First-principles data

Formula & Case & Functional & Remark & Result \\
\hline
formation of CH2* and O* from adsorbed HCHO on (010)-oriented ScSi with Sc/Si surface termination (Miller indices for c < a < b) & - & rev-vdW-DF2 & this method missed its lab check & activation barrier relative to the adsorbed reactant 1.16 eV; transition-state energy relative to the gas-phase reactant -0.98 eV \\
CH3Cl* dissociation to CH3* and Cl* on NiSi(010) with mixed Ni/Si termination (indexed with b < a < c) & - & optB88-vdW//rev-vdW-DF2 & the same calculation in rev-vdW-DF2 missed its lab check & activation barrier relative to the adsorbed reactant 0.67 eV; transition-state energy relative to the gas-phase reactant 0.26 eV \\
the reaction CH3CHCH2* → CH3CHCH* + H* on Mo/Si-terminated tetragonal MoSi2(110) & - & r2SCAN+rVV10//rev-vdW-DF2 & the same calculation in rev-vdW-DF2 missed its lab check & activation barrier relative to the adsorbed reactant 0.66 eV; transition-state energy relative to the gas-phase reactant -0.74 eV \\
the reaction CHCHCCH* → CHCHC* + CH* on Al-terminated θ-CuAl2(001) & - & r2SCAN+rVV10//rev-vdW-DF2 & the same calculation in rev-vdW-DF2 missed its lab check & activation barrier relative to the adsorbed reactant 1.01 eV \\
decomposition of adsorbed CH3CH to adsorbed CH3 and adsorbed CH on the Ru(10-11) surface & - & r2SCAN+rVV10//rev-vdW-DF2 & the same calculation in rev-vdW-DF2 missed its lab check & activation barrier relative to the adsorbed reactant 0.99 eV \\
the reaction CH2CN(CH2)CH2* → CH2CNCH2* + CH2* on Si-terminated NiSi2(111) & - & rev-vdW-DF2 & this method missed its lab check & activation barrier relative to the adsorbed reactant 1.65 eV \\
the reaction Al(N(CH3)2)3* → Al(N(CH3)2)2* + N(CH3)2* on Al-terminated Al3Ta(110) & - & optB88-vdW//rev-vdW-DF2 & the same calculation in rev-vdW-DF2 missed its lab check & activation barrier relative to the adsorbed reactant 0.77 eV; transition-state energy relative to the gas-phase reactant -2.21 eV \\
decomposition of adsorbed Mo(C2H4)F5 to adsorbed MoF5 and adsorbed C2H4 on the Mo(110) surface & - & r2SCAN+rVV10//rev-vdW-DF2 & the same calculation in rev-vdW-DF2 missed its lab check & activation barrier relative to the adsorbed reactant 0.03 eV \\
loss of one H atom from adsorbed CH3C(O)CHCHCHCH to the Ir(211) surface, leaving CH2C(O)CHCHCHCH* and H* & - & r2SCAN+rVV10//rev-vdW-DF2 & the same calculation in rev-vdW-DF2 missed its lab check & activation barrier relative to the adsorbed reactant 0.32 eV \\
the reaction OCH(O)NCHO* → NCHO* + HCOO* on Cu(111) & - & optB88-vdW//rev-vdW-DF2 & the same calculation in rev-vdW-DF2 missed its lab check & activation barrier relative to the adsorbed reactant 0.46 eV \\
surface decomposition of CH3CH2CHC* to CH3CHCHC* + H* on the Si termination of NbSi2(10-12) & - & r2SCAN+rVV10//rev-vdW-DF2 & the same calculation in rev-vdW-DF2 missed its lab check & activation barrier relative to the adsorbed reactant 1.05 eV \\
dissociation of adsorbed N2 to 2 adsorbed N atoms on the Si termination of PtSi(011) (cell with b < a < c) & - & RPBE//rev-vdW-DF2 & a structure isn't fully relaxed; the surface itself rearranges; a much lower path may exist & activation barrier relative to the adsorbed reactant 3.63 eV; transition-state energy relative to the gas-phase reactant 3.67 eV \\
H abstraction from SiH4* forming SiH3* and H* on Rh(111) functionalized with 1.9 acac per nm² & 1.57 nm² cell, acac: acetylacetonate & optB88-vdW//rev-vdW-DF2 & the same calculation in rev-vdW-DF2 missed its lab check on clean surfaces' barriers; an adsorbed state may be short-lived; it may split as it lands; the saddle is mainly another motion than the bond's breaking & activation barrier relative to the adsorbed reactant 0.05 eV \\
Mo(N(CH3)2)(NH3)* dissociation to Mo(NH3)* + N(CH3)2* on β-Mo2N(001) (Mo/N-terminated) & - & rev-vdW-DF2 & this method missed its lab check & activation barrier relative to the adsorbed reactant 0.83 eV \\
cyclo[CH2CH2CH2CH2CH2CH2]_ads → cyclo[CH2CH2CH2CH2CH2CH]_ads + H_ads at the tungsten (110) surface & - & optB88-vdW//rev-vdW-DF2 & the same calculation in rev-vdW-DF2 missed its lab check & activation barrier relative to the adsorbed reactant 0.76 eV; transition-state energy relative to the gas-phase reactant 0.05 eV \\
reaction Ti(CH3CH(CH3)O)3N* → Ti(CH3CH(CH3)O)3* + N* on N/Ti-terminated TiN(100) & - & r2SCAN+rVV10//rev-vdW-DF2 & the same calculation in rev-vdW-DF2 missed its lab check; the saddle has no imaginary mode on a rigid slab & activation barrier relative to the adsorbed reactant 2.80 eV \\
loss of one H atom from adsorbed CH3NH to the Ni(111) surface, leaving CH2NH* and H* & - & RPBE//rev-vdW-DF2 & - & activation barrier relative to the adsorbed reactant 0.90 eV \\
reaction iPr-amd* → CH3CH(CH2)NC(CH3)NCH(CH3)CH3* + H* on Al/Ni-terminated NiAl(110) & iPr-amd: N,N'-diisopropylacetamidinate & RPBE//rev-vdW-DF2 & - & activation barrier relative to the adsorbed reactant 1.38 eV \\
CH2NH* → CH2N* + H* on Ru/Si-terminated RuSi(110) with the CsCl structure & - & optB88-vdW//rev-vdW-DF2 & the same calculation in rev-vdW-DF2 missed its lab check & activation barrier relative to the adsorbed reactant 0.89 eV; transition-state energy relative to the gas-phase reactant -0.30 eV \\
the reaction SiI3N(C(CH3)(NCH(CH3)2))(CH(CH3)2)* → SiI2N(C(CH3)(NCH(CH3)2))(CH(CH3)2)* + I* on Co/Si-terminated CoSi(100) & - & rev-vdW-DF2 & this method missed its lab check; an adsorbate has partly split; a lower, chelated state may have been missed; only an estimate, as no saddle converged & activation barrier relative to the adsorbed reactant 0.11 eV \\
elementary step SiOCH3* → CH3O* + Si* on the Si-terminated (10-12) surface of TaSi2 & - & optB88-vdW//rev-vdW-DF2 & the same calculation in rev-vdW-DF2 missed its lab check & activation barrier relative to the adsorbed reactant 0.78 eV \\
reaction IrCp(CO)2* → IrCp(CO)* + CO* on Al/Ir-terminated IrAl(110) & - & optB88-vdW//rev-vdW-DF2 & the same calculation in rev-vdW-DF2 missed its lab check & activation barrier relative to the adsorbed reactant 0.23 eV; transition-state energy relative to the gas-phase reactant -2.53 eV \\
reaction CNH2* → CNH* + H* on Si-terminated ZrSi2(021) (axes c < a < b) & - & rev-vdW-DF2 & this method missed its lab check & activation barrier relative to the adsorbed reactant 0.83 eV \\
reaction star-C4* → CCC* + C* on Al/Sc-terminated Al3Sc(111) & star-C4: three bare carbon atoms around a fourth & r2SCAN+rVV10//rev-vdW-DF2 & the same calculation in rev-vdW-DF2 missed its lab check & activation barrier relative to the adsorbed reactant 2.02 eV \\
scission of CH3NH2* into CH3NH* and H* on the (100) face of the δ phase of Ni2Si terminated by Ni (axes b < a < c) & - & rev-vdW-DF2 & this method missed its lab check & activation barrier relative to the adsorbed reactant 1.39 eV; transition-state energy relative to the gas-phase reactant -0.05 eV \\
reaction Al(CH3)3* → Al(CH3)2* + CH3* on Al-terminated RuAl(100) precovered with 2.5 acac per nm² & 1.61 nm² cell, acac: acetylacetonate & r2SCAN+rVV10//rev-vdW-DF2 & the same calculation in rev-vdW-DF2 missed its lab check on clean surfaces' barriers & activation barrier relative to the adsorbed reactant 1.56 eV; transition-state energy relative to the gas-phase reactant -0.16 eV \\
reaction Co(Cp)* → Co(cyclo[CCHCHCHCH])* + H* on Si-terminated CoSi2(111) & - & r2SCAN+rVV10//rev-vdW-DF2 & the same calculation in rev-vdW-DF2 missed its lab check & activation barrier relative to the adsorbed reactant 1.92 eV \\
surface reaction Al(CH3)Cl(a) → AlCl(a) + CH3(a) over Al-terminated TiAl(110) (γ phase) & - & RPBE//rev-vdW-DF2 & - & activation barrier relative to the adsorbed reactant 0.42 eV \\
the reaction MoO2Cl* → MoOCl* + O* on Si-terminated Mo3Si(110) & - & RPBE//rev-vdW-DF2 & the barrier may be far too high, as the path may not begin at the reactant's lowest pose & activation barrier relative to the adsorbed reactant 0.99 eV \\
OH_ads → H_ads + O_ads on Al3Ti(110), Al-terminated & - & rev-vdW-DF2 & this method missed its lab check & activation barrier relative to the adsorbed reactant 0.56 eV \\
reaction Ir(Me-amd)(CO)* → Ir(CO)* + Me-amd* on Si-terminated IrSi(011) (axes b < a < c) & Me-amd: N,N'-dimethylacetamidinate & r2SCAN+rVV10//rev-vdW-DF2 & the same calculation in rev-vdW-DF2 missed its lab check & activation barrier relative to the adsorbed reactant 0.63 eV \\